unsupported 12-cation-layer (011) slab cleaved from ferroelectric o-HfO2 (Pca21), [001] polar axis, 1×2 in-plane supercell, 1 extra O²⁻ on the positive surface and 1 missing from the negative surface per 74 Å²; one-shot HSE06 on r2SCAN+rVV10 orbitals and geometries (remark: not checked against measurements); specific surface energy (mean of both faces) 1.60 J/m2; energy measured from that of the bulk P21/c monoclinic structure 381.2 meV per cation; parent-crystal ΔE vs. bulk monoclinic (P21/c) 71.9 meV per cation; surface charge-pair formation energy E_f with respect to the clean film (per pair, negative when favoured) -3.287 eV; IE shift vs. bare film (from bulk Ev, avg. of both faces) -0.25 eV
unsupported 6-cation-layer (101) slab cleaved from ferroelectric o-ZrO2 (Pca21), c as polar axis, positive polar surface functionalized with OH⁻ and negative one with H⁺, areal density 1 per 37 Å² each; HSE06 on r2SCAN+rVV10 geometries (remark: not checked against measurements); specific surface energy (mean of both faces, relative to the crystal and free H2O at 0 K) 1.16 J/m2; energy above the monoclinic bulk (space group P21/c), with H2O referenced to the free molecule at 0 K 508.1 meV per cation; parent-crystal ΔE vs. bulk monoclinic (P21/c) 62.7 meV per cation; total-energy change per pair of compensating surface charges, relative to the bare film, with H2O consumed (negative if favored) -2.469 eV
substrate-free Hf0.5Zr0.5O2 film 5 cation layers thick, cut parallel to the (101) plane of the non-polar Pbcn crystal, indices in the a, b, c = 4.9, 5.7, 5.2 Å setting, Hf/Zr alternating plane by plane, adsorbate-free; HSE06 on r2SCAN+rVV10 geometries (remark: not checked against measurements; it may have no barrier to the lower form; only metastable); specific surface energy (mean of both faces) 1.59 J/m2; energy measured from that of the bulk P21/c monoclinic structure 893.9 meV per cation; vacuum-level difference ΔE_vac between the two sides (absolute value) 0.39 eV
substrate-free film of 16 cation layers cut parallel to (11-20) from a wurtzite-type AlN crystal (P63mc), bare surfaces; r2SCAN+rVV10 (remark: not checked against measurements); specific surface energy (mean of both faces) 2.74 J/m2; total energy with respect to the bulk wurtzite structure (space group P63mc) 285.6 meV per cation; vacuum-level difference ΔE_vac between the two sides (absolute value) 0.00 eV